Computed values

formula	case	method	result
atomic P adsorbed on Mo/N-terminated β-Mo2N(001)	-	rev-vdW-DF2	shortest interfacial P–Mo bond, adsorbate P to surface Mo 2.50 Å
PH3 adsorbed on Mo(110), with half a layer of O in threefold hollows (2×1)	coverage 0.89 per nm², intact	r2SCAN+rVV10	closest bonding distance of adsorbate P to surface Mo 2.50 Å; largest change in P–H bond distance upon adsorption -0.010 Å